First-principles data

With rSCAN, we obtain for Al3W3Nb2TaTi3 in Cmm2, #35 (remark: doubtful: it includes the strain energy of another functional's geometry) a mixing energy relative to TiNbWAl and TiTaWAl in the P4mm structure of 0.589 meV/atom.